We ran PBEsol on the (100) surface of CsO2Cl (space group Cmcm) (9.7 Å film) and found that its electron affinity (EA) is 2.3 eV.
We ran PBEsol on the (001) surface of Nb2Mo (space group I4/mmm) (14.6 Å film) and found that its electron work function is 3.9 eV.